The V_{As}–H_{i} center in CuAu-I ordered In0.5Ga0.5As (space group P-4m2, no. 115) (In and Ga in alternate (001) planes (the real alloy is mostly random), charge +2, C2v symmetry, atom: the defect's H, with 2 In as neighbours) was studied in r2SCAN (remark: the structure may be metastable in r2SCAN), where its on-site force constant (stiffest axis, with all other atoms held) equals 3.31 eV/Å², its on-site force constant (middle axis, with all other atoms held) equals 1.71 eV/Å², its on-site force constant (softest axis, with all other atoms held) equals 1.14 eV/Å² and its harmonic zero-point energy with H less that with D equals 39 meV. Within r2SCAN, the Be_{Al}–Be_{Al} center in 2H-AlN (charge -1, Cs symmetry, atom: the defect's Be with the longer distance to its nearest N, with 4 N as neighbours) is found to have an on-site force constant (stiffest axis, with all other atoms held) of 11.4 eV/Å², an on-site force constant (middle axis, with all other atoms held) of 9.76 eV/Å² and an on-site force constant (softest axis, with all other atoms held) of 7.59 eV/Å².